{"compound": "interstitial O at the coincidence interface of Al-terminated θ-CuAl2(001) with two sheets of graphene", "system": "one solute atom per 1.08 nm², matched at 3:20 surface cells, rotated by 15°, graphene strained by 3.5% and -0.4%", "method": "r²SCAN+rVV10", "remark": "the same calculation in r2SCAN missed its lab check; an idealized interface, with no sites tried inside the graphene", "Rice-Wang work-of-separation change ΔW_sep per segregated atom ending up on the exposed graphene (positive if strengthening) [eV]": 5.38, "change in the work of separation per area (solute on the graphene fracture surface) [J/m²]": 0.80}